Simulation summary

## monoclinic Ta2W2Ti [C2/m]
HSE06 results
wavenumber of the lowest-lying optical phonon at the Brillouin zone centre (negative if imaginary): 93.08 cm⁻¹

## tetragonal Sr3PbSe4 [P4/mmm], under biaxial strain of +1% in the (001) plane, other dimensions fixed
r²SCAN results
wavenumber of the lowest-lying optical phonon at the Brillouin zone centre (negative if imaginary): -31.22 cm⁻¹
average ε_∞: 6.697
zero-frequency electronic refractive index (directional average): 2.588

## HfPd6Zn [P4/mmm], +0.75% biaxial strain in the (001) plane
SevenNet-0 (machine-learned potential) results
wavenumber of the lowest-lying optical phonon at the Brillouin zone centre (negative if imaginary): 76.34 cm⁻¹

## monoclinic MgZn2PBr3 [Pm], in the CdZn2PBr3 lattice
r²SCAN results
wavenumber of the lowest-lying optical phonon at the Brillouin zone centre (negative if imaginary): 45.17 cm⁻¹
average ε_∞: 4.146
zero-frequency electronic refractive index (directional average): 2.036